First-principles data

formula & case & theory & remark & ⁷¹Ga NMR quadrupolar coupling parameter C_Q [MHz] \\
\hline
amorphous phase of InGaZnO$_4$ (3 K/ps quench) & Ga atom (bonded to 4 O; 2.71 Å from the defect) at interstitial H (charge -1; as H on metal; nearest metals Ga at 1.6 Å, Zn at 2.0 Å, Ga at 2.7 Å, Ga at 2.8 Å and Zn at 3.0 Å) & LAK on r²SCAN geometries & such values missed their lab check; a learned potential made the glass; usually not the lowest form at this charge & 19.2 \\